Computed values

formula & symmetry & system & functional & remark & result \\
\hline
NiMnFe2B4 & Pm & 1/1 superlattice & optB88-vdW & doubtful: it includes the strain energy of another functional's geometry & heat of formation -0.35 eV atom⁻¹ \\
GeBi2Te4 & - & 2D sheet, bilayer, parallel stacking, Te above subsurface Te & GLLB-SC & - & theoretical band gap Eg 1.09 eV \\